crystal, space group, method, stiffness matrix element C44 [GPa], Poisson's ratio (Hill), longitudinal sound velocity vl (polycrystalline) [km/s], polycrystalline shear wave velocity [km/s], θD from elastic constants [K], measured
hcp zinc, -, PET-OMAD-S (machine-learned potential), 23.06, 0.345, 3.913, 1.903, 263.2, "C44 = 40 GPa (single crystal), Poisson's ratio = 0.24 (polycrystalline average), longitudinal speed of sound = 4.187 km/s (293 K), transverse speed of sound = 2.4 km/s (isotropic), Debye temperature = 327 K (low-temperature value)"
RbO3I, "R3m, rhombohedral", MACE-MPA-0 (machine-learned potential), 11.32, 0.225, 2.836, 1.690, 205.0, -
gamma-VH2, Fm-3m, GGA-PBEsol, 101.2, 0.283, 8.103, 4.457, 813.0, -
NaCl-type strontium sulfide, -, DFT-LDA, 26.81, 0.239, 5.288, 3.098, 346.5, -
VAlC2, "R-3m, rhombohedral", PET-OMat-S (machine-learned potential), 144.6, 0.221, 9.833, 5.882, 922.4, -
Al3Rh, "Pm-3m, cubic", GGA-PBEsol, 52.44, 0.342, 6.352, 3.116, 430.2, -
L12 Ir3Nb, -, GGA-PBEsol, 270.1, 0.238, 5.825, 3.417, 461.1, -
Cu2La, "P6/mmm, hexagonal", PET-OMat-S (machine-learned potential), 15.09, 0.399, 3.498, 1.433, 175.9, -